Simulation summary

| compound | system | theory | remark | fraction of spectral weight remaining in the unfolded band at the Fermi surface (FS) [%] | I character of the band at the Fermi surface [%] | replaced-atom character of the undoped band at the Fermi surface [%] |
|---|---|---|---|---|---|---|
| cubic ZnS (F-43m) with I on 3.12% of the S sites (8.0×10²⁰ cm⁻³) | periodic array of neutral dopants, at the undoped r2SCAN lattice, no spin-orbit coupling | TASK on r²SCAN geometries | not checked against measurements | 63 | 0.2 | 1.7 |